## NbNi5 (space group No. 12)
HSE results
average volume per atom: 11 Å³ per atom